Calculated properties

| compound | system | functional | smallest-magnitude principal value of the ¹³C hyperfine tensor [MHz] | middle principal component of the carbon-13 HFC tensor (ordered by magnitude) [MHz] | largest-magnitude principal value of the ¹³C hyperfine tensor [MHz] | core-polarization contribution to the ¹³C isotropic hyperfine coupling constant [MHz] |
|---|---|---|---|---|---|---|
| 4H-SiC | In atom occupying a Si lattice site, 4H polytype, charge 0, spin 1/2, on the hexagonal site of Si, about C1 symmetry, nucleus: C with 4 Si at 1.89 to 1.90 Å, 2.89 Å from the atom with the most spin | HSE06 | -0.32 | -0.45 | 34.0 | -13.1 |